DFT results

- zinc-blende indium phosphide in F-43m, point defect P_i, charge 0, spin 1/2, about Cs symmetry, nucleus: P with 4 In at 2.52 to 2.56 Å, 4.16 Å from the atom with the most spin, mean of 2 alike: r2SCAN on HSE06 geometries (remark: the isotropic part lacks core polarization) isotropic ³¹P hyperfine coupling a 29.7 MHz, axial ³¹P hyperfine coupling b (A∥ = a + 2b) 4.07 MHz
- zinc-blende GaP in F-43m, vacancy of P, charge +2, spin 1/2, about C3v symmetry, nucleus: P with 4 Ga at 2.31 to 2.39 Å, 2.31 Å from the atom with the most spin, mean of 3 alike: DD-PBE0 on HSE06 geometries (remark: this charge is never the stable one; the isotropic part lacks core polarization) isotropic ³¹P hyperfine coupling a 0.87 MHz, axial ³¹P hyperfine coupling b (A∥ = a + 2b) 5.20 MHz
- quartz (silica) in P3_221, F_i-P_Si associate, charge +1, spin 1/2, about C1 symmetry, nucleus: P with 4 O at 1.51 to 1.53 Å, part of the defect, 6.15 Å from the atom with the most spin: HSE06 (remark: HSE06, which gave the structure, may spread the hole too far; the isotropic part lacks core polarization) isotropic ³¹P hyperfine coupling a -0.02 MHz, axial ³¹P hyperfine coupling b (A∥ = a + 2b) 0.16 MHz
- beta-silicon nitride in P6_3/m, H_i-P_Si associate, charge +1, spin 1/2, about C1 symmetry, nucleus: P with 4 N at 1.65 to 1.66 Å, part of the defect, 3.11 Å from the atom with the most spin: DD-PBE0 on HSE06 geometries (remark: this charge is never the stable one; the isotropic part lacks core polarization) isotropic ³¹P hyperfine coupling a 1.84 MHz, axial ³¹P hyperfine coupling b (A∥ = a + 2b) 1.56 MHz